Computed values

- AsPTe3 in Cm: HSE06+D3(BJ) theoretical bandgap 0.43 eV
- InGa3AsBi3 in Amm2: r2SCAN (remark: without LO-TO splitting) ω_max(Γ) 214 1/cm
- Y2Pt3AuAl2 in P3m1: r2SCAN cell volume per atom 19.0 A^3/atom
- MgMo2Au3 in P4/mmm, same cell size and shape as MgMo2Rh3: MS-B86bl theoretical bandgap 0.00 eV
- ordered GeS0.5Se0.5 in I41/amd: WC (remark: without LO-TO splitting) ω_max(Γ) 194 1/cm
- Ba3HfTi2O9 in P-3m1: PBEsol cell volume per atom 13.1 A^3/atom
- VOBr in Pmmn: LDA net magnetization 0.67 μ_B/atom
- SrSnF6 in P312: SevenNet-l3i5 (machine-learned potential) C44 29.31 GPa, νH 0.284, longitudinal wave velocity of the polycrystalline aggregate 3.346 km/s, transverse wave speed cT in a polycrystalline solid 1.837 km/s, Debye temperature derived from elastic moduli 232.4 K
- NaLiZrF6 in P312: PET-MAD-S 1.6 (machine-learned potential) C44 21.27 GPa, νH 0.271, longitudinal wave velocity of the polycrystalline aggregate 4.312 km/s, transverse wave speed cT in a polycrystalline solid 2.417 km/s, Debye temperature derived from elastic moduli 338.7 K
- Cs2ZnCl3F2 in Amm2: optB88-vdW near-Fermi-level density of states (DOS, window half-width ≈ 0.4 eV) 1.150 states/eV per atom, Γ-point frequency of the computational cell's topmost phonon branch 384.9 1/cm
- CdZn4Se4Te in Imm2, at a pressure of 1.5 GPa: HSE06 d_max from Se to its first coordination shell 2.621 Å, volume change -2.485 %
- Hf2MoIn in P4/mmm, at a pressure of 2 GPa: r2SCAN-L cell volume per atom 19.7 A^3/atom
- BaAu2Cu3 in P6/mmm: PBEsol ΔHf -0.21 eV per atom
- HgTeSeS in C2/m: LDA harmonic average of the effective mass of holes over crystal directions 0.597 mₑ
- Co3Zn in P-6m2: HSE06 theoretical bandgap 0.00 eV
- Nb2TiSiC4 in P3m1, +0.8% uniaxial strain along [11-20]: r2SCAN near-Fermi-level density of states (DOS, window half-width ≈ 0.2 eV) 0.428 states/eV per atom, strain energy 0.413 meV per atom, uniaxial stress (+ tensile, − compressive) 1.368 GPa
- Ga4AlBN6 in R3, at 6 GPa: PET-OMAD-S (machine-learned potential) cell volume per atom 9.9 A^3/atom
- LiBTiO4 in I-4: DD-r2SCANH theoretical bandgap 7.05 eV
- Sn3S3Se2Te in R3: r2SCAN+D3(BJ) ΔHf -0.43 eV per atom
- Lu2O2Te in P-3m1, +1% biaxial (10-10) strain at constant perpendicular cell length: r2SCAN+D4 strain energy 2.982 meV per atom, average in-plane stress (tensile positive) 2.639 GPa
- ZrTiGeSi3 in C2: PBEsol+DMFT largest long-lived d-shell local moment in the paramagnetic state 0.107 μ_B, largest instantaneous d-shell magnetic moment 1.620 μ_B, quasi-particle mass in units of the bare band mass 1.059
- SrAgIn2Sn in I4mm: r2SCAN+rVV10 near-Fermi-level density of states (DOS, window half-width ≈ 0.2 eV) 0.211 states/eV per atom
- W6AlGe in Pm-3: HSE06 νH 0.268, longitudinal wave velocity of the polycrystalline aggregate 5.482 km/s, transverse wave speed cT in a polycrystalline solid 3.087 km/s, Debye temperature derived from elastic moduli 412.6 K
- LuZrTi2P2 in I4mm, (001) in-plane biaxial strain of -0.75%: PBEsol lowest ω_opt(Γ) (< 0 if imaginary) 130.2 1/cm
- Li3N in Pm-3m, -2% axial strain in the [001] direction: r2SCAN theoretical minimum direct energy gap 2.042 eV
- A15 Nb3Te: HSEsol theoretical bandgap 0.00 eV; vs experimental value: band gap 0 eV (A15, a metal, no gap)
- V2RhC in P63/mmc: MACE-MPA-0 (machine-learned potential) cell volume per atom 11.9 A^3/atom
- MgLaCuZn in F-43m: HSE06 (remark: doubtful: it includes the strain energy of another functional's geometry) ΔHf -0.27 eV per atom
- Zr3SiSe in Cmcm: HSE06 cell volume per atom 20.5 A^3/atom
- Zr2TiPd2In3 in Amm2: BLYP (remark: doubtful: it includes the strain energy of another functional's geometry) ΔHf -0.36 eV per atom
- calcite-type MgCO3, (0001) in-plane biaxial strain of +1.5%: LDA harmonic average of the effective mass of holes over crystal directions 2.944 mₑ, strain energy 3.437 meV per atom, average in-plane stress (tensile positive) 4.358 GPa
- PbBiF5 in C2/c: PBEsol electron effective mass 0.55 mₑ